Computed values

Crystal	Case	Functional	Remark	Mean formation energy per adsorbate (7.4 per nm², against F2(g)) [eV]
Si-terminated (021) surface of C49-TiSi₂ (indexed with a < c < b) with a layer of adsorbed F atoms	1.36 nm² cell	optB88-vdW//rev-vdW-DF2	not checked against measurements; the surface itself rearranges; lies above a mixture of thinner and denser layers in rev-vdW-DF2	-4.03